Ni3Cu (P-6m2), (10-11) surface, ending in Ni over Ni and Cu | r2SCAN meta-GGA | E_vac − EF 4.7 eV
Cs2SnN6H12 (P-3) | r2SCAN+rVV10 | monolayer thickness t (top to bottom atomic plane) 4.41 Å | relaxation strain of the exfoliated layer 0.4 % | bulk interlayer spacing 5.55 Å | shortest interatomic distance between layers 1.98 Å
PuHIBr (R3m) | HSE06 hybrid DFT | calculated band gap energy Eg of the free-standing monolayer 2.88 eV
V12PtAl3 (Pmmm), (010) surface, ending in V4Al2 over 2 V and, on the other side, ending in 2 V over V4PtAl | r2SCAN meta-GGA | average surface energy of the two slab faces 2.40 J/m^2 | isotropic part of the mean tensile surface stress 2.1 N/m